First-principles data

* orthorhombic Al4NP2As (Pmm2, #25): DFT-HSE06 calculated E_g 1.56 eV
* tetragonal Cu3AgCl4 (I-42m, #121): evGW@r2SCAN calculated E_g 2.21 eV
* tetragonal CuHg2GaSe4 (I-4, #82), sheared by +2.25% between the [110] and [001] axes: DFT-HSE06 calculated E_g 0.43 eV
* orthorhombic ordered Ge0.5Si0.5O2 (Cmmm, #65), sheared by +3% between the [001] and [100] axes: PBEsol0 calculated E_g 5.94 eV
* trigonal Ga3NPSb (P3m1, #156), at 4 gigapascals: DFT-HSE06 calculated E_g 0.00 eV
* hexagonal tungsten monohydride (P6_3/mmc, #194): LAK calculated E_g 0.00 eV
* cubic LaAgZn2 (Fm-3m, #225): DFT-PBEsol calculated E_g 0.00 eV
* trigonal TiNi2Al3 (P-3m1, #164), at the lattice parameters of CoNi2Al3: HSE03 calculated E_g 0.00 eV